Computed values

Crystal, Symmetry, Functional, ΔHf [eV/atom]
CrSb2O6, P42/mnm, r2SCAN, -1.75